Relaxed structures from a DFT study of interstitial O near the interface of amorphous Al2O3 on amorphous InGaZnO4

They can include metastable forms and reference structures, such as a clean host or a free molecule. Learned potentials proposed many of the starting structures, and made any amorphous part.

A periodic cell (Al52Ga20In20O159Zn20, charge -2), relaxed in HSE06:
271
Lattice="11 0 0 0 11 0 0 0 25.6374" pbc="T T T"
Ga 8.357 3.728 0.252
O 5.502 7.183 0.321
O 7.524 9.396 0.259
O 0.146 9.867 0.26
In 2.618 3.771 0.46
Zn 6.839 0.157 0.64
Zn 3.492 0.497 0.552
Ga 5.694 5.306 0.987
In 3.525 7.478 1.012
In 9.353 8.986 1.044
O 5.665 3.213 1.06
In 0.109 6.074 1.125
O 1.379 7.724 1.086
O 9.335 5.084 1.248
O 3.821 5.329 1.21
O 8.996 2.537 1.584
Zn 10.897 2.89 1.595
O 3.299 9.788 1.591
O 0.359 0.925 1.741
O 3.071 2.07 1.692
Zn 1.419 9.71 1.784
O 1.038 4.346 2.174
O 5.793 0.259 2.372
Ga 5.712 2.102 2.472
O 9.577 7.513 2.548
O 8.754 10.509 2.503
O 6.391 5.613 2.801
Zn 8.489 5.746 2.876
O 4.308 7.669 3.019
Ga 10.312 0.263 3.068
In 4.249 9.86 3.438
Ga 2.825 1.958 3.469
Zn 8.79 2.837 3.469
O 0.381 9.696 3.48
O 1.036 6.662 3.623
O 7.067 2.087 3.769
O 4.571 2.679 3.856
Zn 5.005 4.675 3.902
Ga 1.382 4.821 3.935
Ga 10.725 7.939 3.916
In 7.333 10.903 4.1
O 2.92 0.316 4.238
Zn 2.865 7.088 4.182
O 9.285 4.487 4.286
In 6.013 7.316 4.275
O 1.668 2.968 4.434
O 5.982 9.373 4.441
O 10.071 1.435 4.475
O 3.221 5.172 4.53
O 7.87 6.895 5.045
Zn 1.569 10.118 5.021
O 2.931 8.764 5.099
Ga 5.726 2.412 5.427
O 6.157 4.228 5.497
O 8.701 10.056 5.506
Zn 0.091 2.975 5.661
O 10.621 8.085 5.713
O 6.615 0.903 5.932
O 0.867 4.909 5.862
In 8.217 5 5.946
O 5.053 6.834 6.118
In 2.795 3.999 6.329
In 9.745 0.528 6.457
O 4.171 2.308 6.559
In 8.647 8.216 6.559
Zn 0.278 6.53 6.704
O 0.794 10.716 6.714
In 3.851 8.283 6.901
Zn 2.761 0.935 7.043
O 9.739 2.582 7.047
O 1.498 2.52 7.186
O 4.154 10.382 7.258
Zn 5.614 5.388 7.37
O 9.395 6.297 7.37
O 1.715 7.696 7.614
In 6.381 10.816 7.642
O 7.422 4.423 7.784
O 7.068 8.815 7.818
Ga 0.814 9.313 7.927
O 3.974 4.478 7.972
O 8.444 0.417 8.149
In 8.091 2.55 8.51
Ga 4.417 2.712 8.535
O 6.087 1.883 8.661
O 10.132 9.058 8.664
In 0.254 3 8.807
Zn 8.565 5.499 9.007
O 4.189 8.331 8.999
O 3.338 1.159 9.088
Ga 3.889 10.228 9.149
O 5.898 6.109 9.269
O 1.98 9.772 9.347
O 10.98 1.091 9.584
O 9.447 3.779 9.631
Zn 2.258 7.598 9.574
In 6.279 8.136 9.636
O 5.696 10.381 9.759
O 1.661 3.893 10.023
In 9.378 10.912 9.976
Zn 1.692 0.514 10.155
O 8.327 7.043 10.223
Ga 9.982 7.897 10.156
O 4.505 3.44 10.356
Ga 4.701 5.295 10.387
O 0.486 6.921 10.396
Zn 6.146 1.22 10.555
O 8.102 1.483 10.597
O 3.225 6.444 10.768
Ga 2.867 3.028 11.197
O 9.753 9.368 11.315
In 1.184 5.322 11.609
O 2.193 1.417 11.737
In 9.208 2.821 11.755
O 5.886 8.498 11.944
O 3.369 9.369 11.89
O 5.45 5.94 12.032
Zn 7.546 6.267 11.982
Ga 4.223 7.53 11.998
O 5.261 1.221 12.241
O 10.956 3.684 12.266
O 8.127 4.509 12.387
Zn 4.974 10.34 12.44
O 2.858 4.286 12.505
O 10.155 1.093 12.829
Ga 0.98 1.259 13.114
Ga 9.8 8.935 13.116
O 8.29 7.77 13.197
O 0.548 8.275 13.443
Ga 2.29 9.114 13.391
Zn 4.348 4.926 13.472
O 3.295 7.346 13.54
O 0.574 5.62 13.634
Ga 5.936 2.045 13.707
O 7.789 2.179 13.776
Ga 6.682 8.441 13.77
O 5.883 3.848 14.005
O 1.546 10.748 13.99
Al 0.081 3.995 14.059
Al 7.767 4.059 14.056
O 6.243 10.195 14.07
O 1.08 2.568 14.345
O 9.505 9.937 14.601
Al 0.645 6.968 14.668
In 9.306 1.071 14.818
O 9.46 3.798 14.829
O 7.479 5.587 15.014
O 3.121 9.221 15.135
O 5.758 7.61 15.22
O 5.32 1.458 15.39
O 4.155 5.703 15.386
Al 3.661 7.507 15.371
O 10.189 7.224 15.605
O 1.989 6.768 15.732
Al 6.184 10.932 15.681
Al 5.859 5.675 15.842
Al 1.973 10.419 15.76
O 3.101 3.429 15.894
Al 1.436 2.543 16.112
O 0.691 4.286 16.12
Al 8.616 6.494 16.087
Al 9.847 8.964 16.052
O 7.826 0.3 16.222
Al 2.476 5.075 16.151
O 2.263 1.016 16.343
O 10.558 1.883 16.434
O 8.2 8.264 16.372
O 0.464 9.637 16.439
Al 4.602 2.744 16.476
Al 9.838 3.573 16.663
O 5.776 4.083 16.786
O 5.526 9.749 16.775
Al 6.512 8.229 16.94
O 8.095 2.762 17.21
O 8.919 5.114 17.163
O 6.694 6.393 17.342
O 3.995 7.669 17.332
Al 7.317 4.264 17.631
O 2.716 10.139 17.659
Al 7.888 1.122 17.796
O 2.55 5.261 17.915
Al 4.213 9.335 17.887
O 4.29 1.909 17.979
O 1.544 2.611 18.076
Al 2.622 1.049 18.2
Al 1.01 9.562 18.175
O 10.304 3.508 18.487
Al 2.848 6.895 18.482
Al 1.139 4.343 18.627
O 1.432 7.916 18.629
O 6.481 0.522 18.66
O 9.339 0.797 18.737
Al 10.89 1.802 18.651
O 6.731 8.487 18.701
O 10.247 9.088 18.663
O 0.892 0.241 18.829
O 0.071 5.75 18.827
Al 7.207 6.8 19.142
Al 9.443 5.033 19.241
O 7.513 4.681 19.32
O 8.938 6.825 19.317
Al 10.704 7.415 19.297
Al 5.095 1.427 19.531
O 4.551 9.488 19.598
Al 9.497 10.318 19.691
Al 6.339 9.901 19.845
O 3.327 0.828 19.934
O 3.563 6.729 20.092
O 1.797 4.334 20.342
O 0.422 1.963 20.427
O 6.011 2.771 20.423
O 6.045 6.321 20.364
O 8 10.124 20.486
Al 0.979 0.278 20.765
Al 6.183 4.57 20.8
O 1.914 9.741 20.777
O 5.656 0.327 20.951
O 9.78 4.701 20.961
O 0.095 7.428 21.02
Al 3.645 10.309 21.009
Al 2.965 5.434 21.108
O 10.413 10.5 21.136
Al 5.005 7.481 21.238
Al 1.287 3.037 21.446
O 6.253 8.772 21.458
O 4.4 4.5 21.565
Al 6.644 1.661 21.735
Al 0.082 5.754 21.846
Al 1.62 8.188 21.757
O 3.58 8.511 21.954
Al 7.652 9.609 22.139
O 8.25 2.365 22.215
O 1.866 6.325 22.185
O 2.719 2.538 22.316
O 7.174 4.819 22.331
Al 8.862 4.223 22.434
O 1.046 0.573 22.565
O 0.473 4.005 22.645
O 3.773 10.983 22.768
Al 10.641 10.301 22.892
O 7.191 0.136 23.05
Al 4.19 3.344 22.958
O 5.068 6.777 23.005
O 9.099 9.052 22.989
O 5.49 2.017 23.068
O 9.785 5.921 23.093
O 0.763 8.898 23.259
Al 2.513 1.083 23.424
Al 5.365 0.072 23.572
Al 4.108 8.165 23.593
Al 6.346 5.625 23.747
Al 9.203 7.419 23.745
Al 8.529 1.563 23.789
O 7.471 7.185 24.04
O 5.385 9.294 24.137
O 9.941 0.51 24.18
O 9.329 3.534 24.183
O 5.196 4.273 24.153
Al 0.102 3.88 24.325
O 3.549 2.574 24.611
O 2.802 8.072 24.725
Al 5.549 2.573 24.948
O 2.01 0.348 24.965
Al 6.513 8.266 25.037
Al 0.994 8.42 24.976
O 7.414 2.046 25.105
O 1.087 5.04 25.202
O 10.239 7.604 25.203
O 5.237 0.713 25.267
O 0.534 2.513 25.347
O 7.108 5.039 25.438
Al 0.352 0.701 25.49

A periodic cell (Al52Ga20In20O159Zn20, charge +2), relaxed in HSE06:
271
Lattice="11 0 0 0 11 0 0 0 25.6374" pbc="T T T"
O 7.566 9.432 0.234
O 0.232 9.885 0.204
Ga 8.267 3.687 0.329
In 2.539 3.9 0.475
O 5.574 7.138 0.466
Zn 6.916 0.184 0.75
Zn 3.542 0.522 0.695
O 8.891 5.304 1.02
Ga 5.634 5.279 1.071
In 10.904 6.095 1.15
In 3.502 7.491 1.078
O 1.337 7.684 1.073
In 9.4 9.051 1.068
O 5.879 3.229 1.186
O 3.783 5.368 1.227
O 3.055 2.194 1.64
O 9.094 2.652 1.619
Zn 10.994 2.849 1.637
O 3.314 9.765 1.569
O 0.372 0.92 1.708
Zn 1.437 9.645 1.815
O 0.899 4.455 2.157
O 5.75 0.282 2.335
O 8.755 10.565 2.438
O 9.639 7.482 2.492
Ga 5.786 2.102 2.585
O 6.336 5.585 2.821
Zn 8.389 5.773 2.918
Ga 10.329 0.268 3.07
O 4.282 7.67 3.05
Ga 2.826 2.009 3.444
Zn 8.848 2.837 3.538
O 0.362 9.691 3.455
In 4.231 9.854 3.47
O 1.066 6.694 3.658
O 7.161 2.024 3.797
O 4.579 2.656 3.887
Ga 10.733 7.93 3.933
Zn 4.989 4.67 3.996
Ga 1.339 4.854 3.954
O 2.853 0.321 4.092
O 9.275 4.553 4.23
In 7.35 10.901 4.152
O 1.592 2.99 4.332
Zn 2.878 7.089 4.276
In 5.99 7.327 4.308
O 5.997 9.378 4.394
O 10.096 1.432 4.461
O 3.196 5.156 4.555
O 7.872 6.896 4.994
Zn 1.568 10.152 5.021
O 2.949 8.815 5.105
Ga 5.667 2.403 5.526
O 6.168 4.194 5.508
O 8.738 10.061 5.48
Zn 0.126 2.956 5.684
O 10.611 8.095 5.717
O 6.533 0.869 5.933
O 0.848 4.917 5.872
In 8.24 5.003 5.946
O 5.012 6.831 6.12
In 2.769 4.059 6.398
In 9.755 0.535 6.469
O 4.104 2.332 6.59
In 8.642 8.226 6.563
Zn 0.269 6.545 6.725
O 0.804 10.737 6.714
In 3.838 8.305 6.932
O 9.706 2.597 7.003
Zn 2.71 0.947 7.131
O 1.472 2.547 7.191
O 4.119 10.399 7.293
Zn 5.623 5.411 7.396
O 9.379 6.307 7.357
O 1.717 7.711 7.605
In 6.349 10.816 7.668
O 7.411 4.44 7.77
O 7.04 8.812 7.793
Ga 0.81 9.324 7.927
O 3.983 4.505 8.011
O 8.424 0.419 8.124
In 8.073 2.555 8.476
O 6.071 1.887 8.636
Ga 4.404 2.725 8.561
O 10.117 9.059 8.634
In 0.24 3.019 8.83
Zn 8.538 5.512 9
O 4.18 8.335 9.026
O 3.321 1.178 9.133
Ga 3.87 10.233 9.188
O 5.907 6.119 9.287
O 1.96 9.781 9.36
O 10.959 1.096 9.566
O 9.416 3.781 9.607
Zn 2.252 7.617 9.58
In 6.28 8.146 9.634
O 5.687 10.382 9.778
In 9.358 10.907 9.947
O 1.695 3.888 9.998
Ga 9.98 7.896 10.129
Zn 1.654 0.511 10.182
O 8.322 7.052 10.217
O 4.533 3.437 10.372
Ga 4.695 5.298 10.38
O 0.489 6.931 10.383
Zn 6.132 1.24 10.539
O 8.084 1.475 10.578
O 3.21 6.44 10.779
Ga 2.884 3.007 11.179
O 9.747 9.368 11.29
In 1.248 5.345 11.568
In 9.168 2.838 11.691
O 2.183 1.421 11.754
O 3.374 9.379 11.883
O 5.436 5.941 12.041
Zn 7.535 6.258 11.952
Ga 4.214 7.529 12.002
O 5.883 8.49 11.957
O 10.923 3.733 12.147
O 5.274 1.218 12.237
O 8.125 4.513 12.411
Zn 5.002 10.337 12.407
O 2.86 4.256 12.497
O 10.155 1.166 12.834
Ga 0.976 1.305 13.122
Ga 9.796 8.902 13.071
O 8.296 7.731 13.213
Zn 4.362 4.886 13.438
O 0.557 8.27 13.427
Ga 2.284 9.143 13.366
O 3.263 7.378 13.546
Ga 5.955 2.036 13.691
O 0.668 5.571 13.662
O 7.804 2.201 13.821
Ga 6.687 8.428 13.751
Al 10.995 3.994 13.885
O 5.876 3.835 14.036
O 1.502 10.765 13.979
Al 7.761 4.059 14.073
O 6.25 10.173 14.08
O 1.008 2.643 14.364
O 9.493 9.923 14.549
Al 0.696 6.96 14.635
In 9.309 1.048 14.79
O 9.494 3.896 14.855
O 7.478 5.559 15.076
O 5.775 7.605 15.245
O 3.08 9.233 15.166
Al 3.644 7.514 15.346
O 5.332 1.442 15.371
O 4.139 5.71 15.364
O 10.224 7.214 15.553
Al 1.91 10.435 15.715
Al 6.197 10.923 15.671
Al 5.838 5.71 15.84
O 1.981 6.765 15.791
O 3.078 3.408 15.865
Al 8.683 6.471 16.036
Al 9.845 8.944 15.968
Al 1.401 2.544 16.118
Al 2.511 5.061 16.137
O 7.841 0.299 16.22
O 2.223 1.008 16.336
O 10.531 1.88 16.444
Al 4.62 2.765 16.392
O 0.72 4.274 16.447
O 8.245 8.222 16.408
O 0.418 9.656 16.457
Al 9.844 3.578 16.672
O 5.745 4.115 16.783
O 5.561 9.744 16.815
Al 6.55 8.209 16.947
O 8.078 2.815 17.218
O 8.951 5.164 17.231
O 3.977 7.678 17.308
O 6.673 6.389 17.399
Al 7.293 4.34 17.584
O 2.704 10.173 17.735
Al 7.923 1.154 17.76
Al 4.184 9.333 17.821
O 4.327 1.925 17.9
O 2.61 5.225 17.918
O 1.543 2.546 18.137
Al 2.652 1.074 18.154
Al 0.965 9.579 18.166
Al 2.771 6.893 18.349
Al 1.106 4.32 18.44
O 10.277 3.477 18.519
O 6.513 0.507 18.637
Al 10.884 1.79 18.682
O 1.414 7.942 18.651
O 6.784 8.483 18.742
O 9.323 0.789 18.77
O 10.258 9.033 18.776
O 0.84 0.212 18.901
O 0.086 5.718 18.91
Al 9.436 4.999 19.206
Al 7.25 6.781 19.184
O 7.476 4.741 19.307
Al 5.161 1.5 19.422
Al 10.775 7.382 19.362
O 8.99 6.802 19.539
O 4.56 9.349 19.619
Al 9.473 10.297 19.703
Al 6.394 9.97 19.75
O 3.398 0.935 19.871
O 3.493 6.741 19.974
O 1.829 4.32 20.332
O 6.12 2.725 20.382
O 5.965 6.366 20.364
O 0.401 1.953 20.514
O 7.973 10.156 20.535
Al 6.208 4.555 20.701
Al 4.859 7.776 20.705
Al 0.908 0.259 20.77
O 2.065 9.882 20.832
O 5.577 0.315 20.878
O 9.666 4.542 20.948
Al 3.154 5.301 20.877
Al 3.791 10.537 20.921
O 0.543 7.15 21.134
O 10.425 10.349 21.148
Al 1.3 3.069 21.453
O 4.503 4.352 21.472
O 6.163 8.742 21.514
Al 6.614 1.608 21.764
Al 10.835 5.617 21.768
Al 1.698 8.418 21.769
O 3.547 8.323 21.968
Al 7.558 9.592 22.147
O 8.235 2.29 22.244
O 7.108 4.793 22.296
Al 8.747 4.077 22.396
O 2.649 2.462 22.485
O 0.957 0.471 22.588
O 0.517 4.136 22.63
O 2.707 5.934 22.561
O 3.845 10.941 22.766
Al 4.152 3.289 22.89
Al 10.558 10.254 22.927
O 7.036 0.102 23.017
O 9.636 5.951 23.014
O 9.027 9.048 22.993
O 5.572 2.24 23.101
Al 2.439 0.866 23.325
O 0.751 8.87 23.255
O 4.849 6.478 23.39
O 3.617 5.61 23.521
Al 4.071 8.183 23.611
Al 6.533 5.711 23.677
Al 5.368 10.966 23.712
Al 9.18 7.444 23.761
Al 8.641 1.656 23.862
O 9.304 3.512 24.14
O 7.426 7.175 24.094
O 9.945 0.502 24.203
O 5.372 9.202 24.214
Al 0.075 3.913 24.314
O 4.04 3.336 24.673
O 2.792 8.107 24.742
O 2.137 0.511 24.979
O 6.565 4.593 25.034
Al 0.987 8.383 25.007
Al 5.695 2.615 25.053
O 7.489 1.982 25.18
O 0.951 5.123 25.203
O 10.202 7.638 25.19
Al 6.514 8.254 25.195
O 5.218 0.796 25.271
O 0.57 2.549 25.298
Al 0.423 0.722 25.496
